rVV10 run on BiS2 in P-1 finished: mass per unit volume = 5.484 g/cm^3, average nearest-neighbor distance = 2.492 Å, unit-cell edge length a = 4.125 Å, lattice parameter b = 5.647 Å, lattice parameter c = 7.863 Å, first-shell ⟨d⟩ at the S site = 2.870 Å